Calculated properties

Crystal  Symmetry  Case  Functional  Remark  Result  measured
CaAuSn  Imm2  (010) surface  r2SCAN  -  surface energy σ 0.8 J m-2  -
Be₂PbSiAs₄(112) surface  I4̄  -  r2SCAN  -  surface energy σ 0.8 J m-2  -
ZrTa₃C₄  Cmmm  -  r2SCAN  -  V/N 12 Å³ per atom  -
La₃AlC₃  Pmma  -  r2SCAN  -  bulk modulus 64 GPa  -
MgSb₂Te₄  R3̄m  -  r2SCAN with the gap of HSE06, with independent particles  -  largest principal static electronic refractive index n(0) 4.45; Wemple–DiDomenico oscillator energy 2.3 eV  -
Li₅Ni₃N₃  P6̄2m  -  r2SCAN  -  lowest plasma energy ħω_p over all polarisations 1.23 eV; middle principal plasma frequency normalised by the highest 0.14; total solar absorptance of a smooth, flat surface 54 %; visible light transmittance of a film 10 nm thick 64 %; plasmonic quality factor −ε1/ε2 at 633 nm 0.23; optical reflectivity at a wavelength of 633 nm 46 %  -
Ca₂Mn(OH)₆  P2₁/c  -  r2SCAN+U  the magnetic order is undecided  net magnetization 0.3 μB per atom  -
MnOsGe  C2/m  -  r2SCAN  -  V/N 14 Å³ per atom  -
beta-FeMoO4  C2/m  -  r2SCAN+U  -  mass density 4.33 g/cm^3; energy relative to competing phases 19 meV/atom  density 4.368 g/cm³ (β (MnMoO4 type, monoclinic), X-ray density)
CdInSbSe  R3m  -  HSE06+D3  -  V/N 31 Å³ per atom  -
Ba₃Nb₂S₇  I4/mmm  -  r2SCAN  -  bulk modulus 74 GPa  -
CoAl₃O₆  R3  -  r2SCAN, with a whole hole  -  σ_abs at the first O K-edge XAS peak (FCH) 0.518 Mb; photon energy of the first O K-edge NEXAFS peak (FCH) 531.49 eV; energy of the first inflection in the oxygen K-edge XANES in the full core-hole (FCH) approximation 531.0 eV; position of the oxygen K-edge absorption maximum in the full core-hole (FCH) approximation 538.3 eV  -
CaAg2O4  I41/a  -  evGW0  -  calculated E_gap 2.6 eV  -
η-Fe₂C  -  -  r2SCAN  the magnetic order is undecided  net magnetization 1.3 μB per atom  Fe2C (ε): saturation moment per atom 1.15 μB
β-NaFeO2-type LiGaSe₂  -  -  a fit to the RPA's screening (on r2SCAN's bands)  -  screening wavenumber 1.16 Å⁻¹  -
ZrTiC  Imma  -  r2SCAN  -  formation energy -0.7 eV atom⁻¹  -